First-principles data

Task: estimate the DFT-r2SCAN result for a (001)-oriented monoclinic BiO₄Y surface in P2/c (5.4 Å thick).
Answer: ionization energy 7.50 eV

Task: estimate the DFT (LDA) result for a (112̄0)-oriented hexagonal Au₂InSb surface in P6̄m2 (4.3 Å thick) (remark: doubtful).
Answer: density of states within about 0.2 eV of the Fermi level 0.570 states/eV per atom